* ZrNbPd [P4/nmm]: r²SCAN N(EF) 0.65 per eV per atom
* NiMnTe2 [P21/c]: r²SCAN+rVV10 N(EF) 0.41 per eV per atom
* EuOsRhB2 [F222]: r²SCAN N(EF) 0.74 per eV per atom
* ZrRh2In2 [P-3m1]: r²SCAN N(EF) 0.65 per eV per atom
* FeNi4Rh4 [I4/mmm]: r²SCAN N(EF) 1.00 per eV per atom
* FeNiGe4 [I4/mcm]: r²SCAN N(EF) 0.34 per eV per atom
* Sr4Sn2N [I41/amd]: r²SCAN N(EF) 0.36 per eV per atom
* LaAg4Zn8 [I4/mmm]: r²SCAN N(EF) 0.49 per eV per atom